compound; system; theory; remark; EA [eV]
MoSSe; 2D sheet, strained +3% along both in-plane axes; LDA; doubtful; 4.64
nickel bromide; 2D sheet; PBEsol; -; 5.17
lead selenide; 2D sheet, strained -1% along both in-plane axes; PBEsol; -; 3.22
tungsten disulfide; 2D sheet; HSE06@PBE; -; 3.39